{"compound": "triclinic Ba₆Mg₁₁F₃₄", "space_group": "P1̄, triclinic", "method": "r2SCAN", "formation energy [eV/atom]": -3.97}
{"compound": "cubic Cs₃BaBi₄O₁₂", "space_group": "Im3̄m, cubic", "method": "r2SCAN+rVV10", "density [g/cm³]": 8.19, "cohesive energy [eV/atom]": 3.92, "states at Fermi level [per eV per atom]": 0.065}
{"compound": "MgMoB4", "space_group": "P6/mmm", "method": "r2SCAN", "magnetic moment [μB/atom]": 0.00}
{"compound": "ZnIr2Se4", "space_group": "Fd-3m", "system": "temperature: 600, bands: hse06, carriers: electrons, doping: 19", "method": "strained cells' stresses (r2SCAN+rVV10)", "longitudinal modulus, as AMSET was given it [GPa]": 164}
{"compound": "rhombohedral MgZnGe₃Te₅", "space_group": "R3m, rhombohedral", "method": "HSE06", "calculated least direct gap [eV]": 1.47, "calculated band gap with spin-orbit coupling [eV]": 1.18}
{"compound": "cubic Ba₂TaNbO₆", "space_group": "Fm3̄m, cubic", "method": "r2SCAN", "density [g/cm³]": 7.73, "energy above competing phases [meV/atom]": 18, "cohesive energy [eV/atom]": 6.69, "states at Fermi level [per eV per atom]": 0.21}
{"compound": "cubic FeBe₄Ge", "space_group": "F4̄3m, cubic", "method": "r2SCAN", "density [g/cm³]": 5.23, "energy above competing phases [meV/atom]": 138, "cohesive energy [eV/atom]": 3.94, "states at Fermi level [per eV per atom]": 0.04}
{"compound": "tetragonal Pt₅ZnAs", "space_group": "P4/mmm, tetragonal", "method": "r2SCAN", "formation energy [eV/atom]": -0.36}
{"compound": "chalcopyrite BeGeN₂", "system": "temperature: 300", "method": "r2SCAN+rVV10", "lattice thermal conductivity along c at 300 K by the Boltzmann equation in r2SCAN [W/(m K)]": 92.16}
{"compound": "PdO2", "space_group": "P-3m1", "system": "carriers: holes", "method": "PBEsol, with HSE06's band energies", "hole mobility from full matrix elements, along the best axis [cm²/(V s)]": 45, "hole mobility in the basal plane, where the crystal is tetragonal, trigonal or hexagonal [cm²/(V s)]": 45, "hole mobility along c, where the crystal is tetragonal, trigonal or hexagonal [cm²/(V s)]": 17, "weighted hole mobility [cm²/(V s)]": 1100, "momentum relaxation time of holes [fs]": 48, "size of the Seebeck coefficient with 10¹⁸ holes per cm³, by that model [μV/K]": 700}
{"compound": "AlBN2", "space_group": "I-42d", "method": "r2SCAN", "shear modulus [GPa]": 191, "Young's modulus [GPa]": 466}
{"compound": "tetragonal Pd₂CuZn₂Al", "space_group": "P4/mmm, tetragonal", "method": "r2SCAN", "ratio of the second-greatest to the greatest of the three principal plasma energies": 1, "share of sunlight that a flat surface absorbs [%]": 21, "transmittance of daylight through a film 10 nm thick [%]": 56, "plasmonic quality −ε1/ε2 at 800 nm": 3.61, "reflectance at 800 nm [%]": 91, "contrast of the reflectance between polarisations at 800 nm [points]": 2}
{"compound": "triclinic Li₅Ti₄TaNb₄SiO₂₅", "space_group": "P1, triclinic", "system": "spin-paired calculation", "method": "r2SCAN", "volume [Å³/atom]": 11.8}
{"compound": "trigonal LaGaTeO₆", "space_group": "P312, trigonal", "system": "temperature: 300", "method": "HSE06", "lattice thermal conductivity in its best direction at 300 K by the Boltzmann equation in HSE06 [W/(m K)]": 7.70, "mean lattice thermal conductivity with one isotope of each element at 300 K by the Boltzmann equation in HSE06 [W/(m K)]": 7.36, "share of the heat-carrying phonons' scattering that is by four-phonon collisions at 300 K by the Boltzmann equation in HSE06 [%]": 4.1, "free path beyond which half of the heat is carried at 300 K by the Boltzmann equation in HSE06 [nm]": 33.3, "lattice thermal conductivity along a at 300 K by the Boltzmann equation in HSE06 [W/(m K)]": 7.70, "lattice thermal conductivity along b at 300 K by the Boltzmann equation in HSE06 [W/(m K)]": 7.70}
{"compound": "orthorhombic TiTa₄B₁₀", "space_group": "Cmmm, orthorhombic", "method": "r2SCAN", "shear modulus [GPa]": 230, "Young's modulus [GPa]": 552}
{"compound": "cubic MgCuBe₄", "space_group": "F4̄3m, cubic", "method": "PBEsol", "resistivity at 300 K of a square wire 8 nm wide [μΩ cm]": 25.0}
{"compound": "trigonal RbZr₂N₃", "space_group": "P3̄m1, trigonal", "method": "HSE06", "magnetic moment [μB/atom]": 0.00}
{"compound": "monoclinic Ni₃CuSi₄", "space_group": "Pm, monoclinic", "method": "r2SCAN", "formation energy [eV/atom]": -0.30}
{"compound": "HgCdTe2", "space_group": "I-42d", "method": "r2SCAN", "magnetic moment [μB/atom]": 0.00}
{"compound": "PdBr2", "space_group": "Pnnm", "method": "HSE06", "calculated band gap [eV]": 1.92}
{"compound": "Ca2Al3O6", "space_group": "I-43m", "system": "gap: HSE06, wavelength: 589, thickness: 500", "method": "r2SCAN with independent particles and HSE06's gap, at long wavelengths", "long-wave refractive index by independent particles": 1.94, "long-wave birefringence by independent particles": 0.000}
{"compound": "BaB2C8", "space_group": "Cc", "method": "HSE06", "magnetic moment [μB/atom]": 0.00}
{"compound": "tetragonal zinc diarsenide", "space_group": "I4₁22, tetragonal", "system": "temperature: 300", "method": "Boltzmann equation in PET-MAD, on a structure that the potential relaxed and DFT didn't", "mean lattice thermal conductivity at 300 K by the Boltzmann equation in a learned potential [W/(m K)]": 4.10, "lattice thermal conductivity in its best direction at 300 K by the Boltzmann equation in a learned potential [W/(m K)]": 5.64, "lattice thermal conductivity in its worst direction at 300 K by the Boltzmann equation in a learned potential [W/(m K)]": 3.33, "ratio of the best direction's lattice thermal conductivity to the worst's at 300 K by the Boltzmann equation in a learned potential": 1.69, "mean lattice thermal conductivity with one isotope of each element at 300 K by the Boltzmann equation in a learned potential [W/(m K)]": 4.14, "mean width of the phonons, as a share of their frequency, at 300 K by the Boltzmann equation in a learned potential [%]": 2.10}
{"compound": "monoclinic Cu₂₁OTe₁₆", "space_group": "Pm, monoclinic", "method": "r2SCAN", "density [g/cm³]": 7.14, "energy above competing phases [meV/atom]": 37, "cohesive energy [eV/atom]": 3.27, "states at Fermi level [per eV per atom]": 0.37}
{"compound": "orthorhombic RbLuZnF₆", "space_group": "Imma, orthorhombic", "method": "PBE0, of the electrons alone, at long wavelengths", "birefringence": 0.019, "refractive index": 1.388}
{"compound": "chalcopyrite silver gallium telluride", "system": "temperature: 300", "method": "Boltzmann equation in PBEsol", "mean lattice thermal conductivity at 300 K by the Boltzmann equation in PBEsol [W/(m K)]": 2.45, "lattice thermal conductivity in its worst direction at 300 K by the Boltzmann equation in PBEsol [W/(m K)]": 2.44, "ratio of the best direction's lattice thermal conductivity to the worst's at 300 K by the Boltzmann equation in PBEsol": 1.02, "mean width of the phonons, as a share of their frequency, at 300 K by the Boltzmann equation in PBEsol [%]": 2.62, "share of the lattice thermal conductivity that is tunnelling between modes at 300 K by the Boltzmann equation in PBEsol [%]": 3.49, "expt.": "thermal conductivity 1 W/(m K) (chalcopyrite, 300 K)"}
{"compound": "majindeite (Mg₂Mo₃O₈)", "system": "temperature: 300", "method": "Boltzmann equation in r2SCAN", "mean lattice thermal conductivity in r2SCAN at 300 K [W/(m K)]": 19.0, "lattice thermal conductivity in its worst direction at 300 K by the Boltzmann equation in r2SCAN [W/(m K)]": 12.16, "ratio of the best direction's lattice thermal conductivity to the worst's at 300 K by the Boltzmann equation in r2SCAN": 1.85, "mean width of the phonons, as a share of their frequency, at 300 K by the Boltzmann equation in r2SCAN [%]": 0.78, "share of the lattice thermal conductivity that is tunnelling between modes at 300 K by the Boltzmann equation in r2SCAN [%]": 1.84}
{"compound": "hexagonal Bi₂Ta₃Nb₃S₁₂", "space_group": "P6̄2m, hexagonal", "system": "temperature: 300", "method": "Boltzmann equation in the hybrid HSE06", "mean width of the phonons, as a share of their frequency, at 300 K by the Boltzmann equation in HSE06 [%]": 0.60, "share of the lattice thermal conductivity that is tunnelling between modes at 300 K by the Boltzmann equation in HSE06 [%]": 1.84}
{"compound": "rhombohedral Ni₃Te₄", "space_group": "R3̄m, rhombohedral", "method": "r2SCAN+rVV10", "bulk modulus [GPa]": 60}
{"compound": "cubic MgSn₂S₄", "space_group": "Fd3̄m, cubic", "method": "r2SCAN, for the best-conducting or the mean polarisation", "energy of the lowest plasmon for the best-conducting or the mean polarisation [eV]": 1.19}
{"compound": "cubic LiGa₂Al₃O₈", "space_group": "P4₃32, cubic", "method": "HSE06", "calculated band gap [eV]": 5.92}
{"compound": "(112̄0)-oriented gamma-manganese(II) sulfide surface", "method": "r2SCAN+rVV10", "surface energy [J/m2]": 0.74}